Computed values

## inverse spinel zinc orthostannate (space group #91), Ga_Zn, Wyckoff 4a site with 6 O neighbours, mean distance 2.13 Å, under the most favourable growth conditions, Δμ_Ga = -1.2 eV and Δμ_Zn = -0.48 eV relative to the elemental phases
r2SCAN with HSE06 band edges + a hydrogenic model with r2SCAN's band mass results
remark: not checked against measurements
formation energy (charge 0, Fermi level at VBM): 0.39 eV

## beta-silicon nitride, As_N, at the 6h position surrounded by 3 Si atoms at 1.74 Å on average, optimal growth conditions for incorporation there, with As and N chemical potentials of -0.09 and -2.11 eV referenced to the pure elements
r2SCAN with HSE06 band edges results
remark: not converged with the cell's size; an unsure finite-size correction; not checked against measurements
formation energy (charge +4, Fermi level at VBM): 2.51 eV
formation energy (charge +3, Fermi level at VBM): 2.14 eV

## orthorhombic ordered Hf₀.₅Zr₀.₅O₂ (space group #65), Zn_Hf, at the chemical-potential limit giving the lowest formation energy, Δμ(Zn) = -2.18 eV, Δμ(Hf) = -9.21 eV (elemental references)
r2SCAN with HSE06 band edges results
remark: the host itself is unstable; the chemical potentials are unsure; not checked against measurements
formation energy (charge +1, Fermi level at VBM): 3.35 eV
formation energy (charge -2, Fermi level at VBM): 5.54 eV
formation energy for E_F in the middle of the band gap: 0.24 eV

## 4H-SiC (space group P63mc), Al on Si's site, on the 2b site with 4 C neighbours at a mean 1.89 Å, in the growth that favours it most, with chemical potentials relative to the elements of -0.38 eV for Al and -0.59 eV for Si
r2SCAN with HSE06 band edges results
remark: not checked against measurements
formation energy (charge 0, Fermi level at VBM): 1.90 eV
formation energy (charge -1, Fermi level at VBM): 2.14 eV
formation energy for E_F in the middle of the band gap: 0.57 eV

## HfO2 (space group Pca21), interstitial Ru, in the growth that favours it most, with chemical potentials relative to the elements of 0 eV for Ru
r2SCAN with HSE06 band edges results
remark: a lower state may be missing; not checked against measurements
formation energy (charge +3, Fermi level at VBM): -2.56 eV
formation energy (charge +2, Fermi level at VBM): -0.80 eV
formation energy (charge +1, Fermi level at VBM): 2.80 eV
formation energy (charge 0, Fermi level at VBM): 6.35 eV
formation energy (charge -1, Fermi level at VBM): 11.13 eV
formation energy (charge -2, Fermi level at VBM): 15.60 eV

## cubic carbon (space group #227), Cu_C, at the chemical-potential limit giving the lowest formation energy, Δμ(Cu) = 0 eV, Δμ(C) = 0.12 eV (elemental references)
r2SCAN with HSE06 band edges results
remark: not converged with the cell's size; not checked against measurements
formation energy (charge +2, Fermi level at VBM): 7.91 eV
formation energy (charge +1, Fermi level at VBM): 8.19 eV
formation energy (charge 0, Fermi level at VBM): 9.26 eV
formation energy (charge -1, Fermi level at VBM): 12.15 eV
formation energy (charge -2, Fermi level at VBM): 16.30 eV
formation energy for E_F in the middle of the band gap: 9.26 eV

## 2H-WSe2 (space group P63/mmc), Sb on W's site, in the growth that favours it most, with chemical potentials relative to the elements of -0.71 eV for Sb and -1.82 eV for W
r2SCAN+rVV10 with HSE06 band edges results
remark: not checked against measurements
formation energy (charge +1, Fermi level at VBM): 3.53 eV
formation energy (charge 0, Fermi level at VBM): 3.52 eV
formation energy (charge -1, Fermi level at VBM): 4.07 eV
formation energy (charge -2, Fermi level at VBM): 5.46 eV
formation energy for E_F in the middle of the band gap: 3.32 eV

## wurtzite cadmium selenide (space group #186), Sn_Se, at the chemical-potential limit giving the lowest formation energy, Δμ(Sn) = 0 eV, Δμ(Se) = -1.45 eV (elemental references)
r2SCAN+rVV10 with HSE06 band edges results
remark: the defect may not keep this charge in a larger cell; not checked against measurements
formation energy (charge -2, Fermi level at VBM): 5.62 eV

## rutile titania, Ca_Ti, at the chemical-potential limit giving the lowest formation energy, Δμ(Ca) = -6.27 eV, Δμ(Ti) = -7.76 eV (elemental references)
r2SCAN with HSE06 band edges results
remark: not checked against measurements
formation energy (charge 0, Fermi level at VBM): 5.05 eV
formation energy (charge -2, Fermi level at VBM): 5.29 eV
formation energy for E_F in the middle of the band gap: 1.91 eV

## rhombohedral indium gallium zinc oxide (space group #160), Asᵢ, best-case growth conditions for incorporation, μ_As = 0 eV with the elemental standard state as zero
r2SCAN with HSE06 band edges results
remark: a lower state may be missing; not converged with the cell's size; an unsure finite-size correction; not checked against measurements
formation energy (charge +4, Fermi level at VBM): -3.39 eV

## 2H-tungsten disulphide (space group #194), Ta_W, at the chemical-potential limit giving the lowest formation energy, Δμ(Ta) = -3.17 eV, Δμ(W) = -2.29 eV (elemental references)
r2SCAN+rVV10 with HSE06 band edges + a hydrogenic model with r2SCAN's band mass results
remark: not checked against measurements
formation energy (charge 0, Fermi level at VBM): 0.12 eV

## rutile stannic oxide, K_Sn, Δμ_i = 0 for all elements, relative to the elemental phases
hybrid DFT (HSE06) results
remark: not checked against measurements
formation energy (charge -3, Fermi level at VBM): 14.29 eV

## zinc-blende AlAs (space group F-43m), interstitial Na, in the growth that favours it most, with chemical potentials relative to the elements of -0.49 eV for Na
r2SCAN with HSE06 band edges + a hydrogenic model with r2SCAN's band mass results
remark: a lower state may be missing; not checked against measurements
formation energy (charge 0, Fermi level at VBM): 2.25 eV

## orthorhombic zirconium dioxide (space group #29), P_O, 4a site coordinated by 3 Zr and 1 O, average neighbour distance 2.23 Å, with elemental reservoirs
hybrid DFT (HSE06) results
remark: an unsure finite-size correction; not checked against measurements
formation energy (charge +5, Fermi level at VBM): -6.49 eV

## wurtzite CdS (space group P63mc), P on Cd's site, with chemical potentials relative to the elements of 0 eV for P and 0 eV for Cd
r2SCAN+rVV10 with HSE06 band edges results
remark: not checked against measurements
formation energy (charge +2, Fermi level at VBM): 1.13 eV
formation energy (charge +1, Fermi level at VBM): 1.81 eV
formation energy for E_F in the middle of the band gap: 2.93 eV

## wurtzite aluminum nitride (space group #186), Bᵢ, Δμ_i = 0 for all elements, relative to the elemental phases
hybrid DFT (HSE06) results
remark: a lower state may be missing; not checked against measurements
formation energy (charge -1, Fermi level at VBM): 10.86 eV
formation energy (charge -2, Fermi level at VBM): 15.81 eV
formation energy (charge -3, Fermi level at VBM): 21.11 eV

## Ta3N5 (space group Cmcm), interstitial Mo, with the pure elements as reservoirs
hybrid DFT (HSE06) results
remark: a lower state may be missing; an unsure finite-size correction; a hybrid suits this metal reservoir poorly; not checked against measurements
formation energy (charge +6, Fermi level at VBM): -6.49 eV

## cubic calcium fluoride, Mgᵢ, Δμ_i = 0 for all elements, relative to the elemental phases
hybrid DFT (HSE06) results
remark: a lower state may be missing; the guest may have taken a host atom's site; not checked against measurements
formation energy (charge 0, Fermi level at VBM): 5.85 eV

## zincblende zinc(II) selenide, Siᵢ, Δμ_i = 0 for all elements, relative to the elemental phases
hybrid DFT (HSE06) results
remark: a lower state may be missing; the guest may have taken a host atom's site; not checked against measurements
formation energy (charge +4, Fermi level at VBM): 0.27 eV

## hafnon (hafnium orthosilicate), Y_Si, at the chemical-potential limit giving the lowest formation energy, Δμ(Y) = -8.34 eV, Δμ(Si) = -7.1 eV (elemental references)
r2SCAN with HSE06 band edges results
remark: not converged with the cell's size; not checked against measurements
formation energy (charge +3, Fermi level at VBM): 2.90 eV
formation energy (charge +2, Fermi level at VBM): 3.23 eV
formation energy (charge -1, Fermi level at VBM): 7.75 eV
formation energy for E_F in the middle of the band gap: 4.13 eV

## α-quartz SiO2 (space group P3221), P on O's site, in the growth that favours it most, with chemical potentials relative to the elements of -0.11 eV for P and -4.41 eV for O
r2SCAN with HSE06 band edges results
remark: not converged with the cell's size; not checked against measurements
formation energy (charge +1, Fermi level at VBM): 0.43 eV
formation energy (charge 0, Fermi level at VBM): 2.54 eV
formation energy (charge -1, Fermi level at VBM): 7.51 eV
formation energy for E_F in the middle of the band gap: 2.54 eV

## tetragonal BaTiO3 (space group P4mm), Si on Ba's site, in the growth that favours it most, with chemical potentials relative to the elements of -0.41 eV for Si and -2.16 eV for Ba
r2SCAN with HSE06 band edges results
remark: the perfect host is probably unstable at 0 K; not checked against measurements
formation energy (charge +2, Fermi level at VBM): -2.96 eV
formation energy (charge +1, Fermi level at VBM): -0.18 eV
formation energy (charge 0, Fermi level at VBM): 3.07 eV
formation energy for E_F in the middle of the band gap: 0.35 eV

## zincblende gallium(III) arsenide (space group #216), Ge_Ga, at the chemical-potential limit giving the lowest formation energy, Δμ(Ge) = -0.05 eV, Δμ(Ga) = -0.84 eV (elemental references)
r2SCAN with HSE06 band edges + a hydrogenic model with r2SCAN's band mass results
remark: not checked against measurements
formation energy (charge 0, Fermi level at VBM): 1.03 eV

## monoclinic YAl₃N₄ (space group #8), La_Y, ordered phase of the alloy, optimal growth conditions for incorporation, chemical potentials of -2.05 eV (La) and -2.89 eV (Y) relative to their elemental references
r2SCAN with HSE06 band edges results
remark: the host itself is unstable; the chemical potentials are unsure; the defect may not keep this charge in a larger cell; not checked against measurements
formation energy (charge -1, Fermi level at VBM): 5.44 eV

## GeSi3 (space group P-4m2), interstitial O, an ordered alloy, in the growth that favours it most, with chemical potentials relative to the elements of -4.53 eV for O
r2SCAN with HSE06 band edges results
remark: a lower state may be missing; not checked against measurements
formation energy (charge 0, Fermi level at VBM): 1.70 eV
formation energy for E_F in the middle of the band gap: 1.70 eV

## CuAu-ordered GaAlAs2 (space group P-4m2), Zn on Ga's site, an ordered alloy, in the growth that favours it most, with chemical potentials relative to the elements of -0.22 eV for Zn and -0.68 eV for Ga
r2SCAN with HSE06 band edges results
remark: not checked against measurements
formation energy (charge -1, Fermi level at VBM): 0.80 eV
formation energy for E_F in the middle of the band gap: -0.12 eV

## sinoite (disilicon dinitride oxide), Coᵢ, best-case growth conditions for incorporation, μ_Co = 0 eV with the elemental standard state as zero
r2SCAN with HSE06 band edges results
remark: a lower state may be missing; not checked against measurements
formation energy (charge +1, Fermi level at VBM): -0.16 eV
formation energy (charge 0, Fermi level at VBM): 4.27 eV
formation energy (charge -1, Fermi level at VBM): 8.76 eV
formation energy (charge -2, Fermi level at VBM): 14.05 eV
formation energy for E_F in the middle of the band gap: 3.15 eV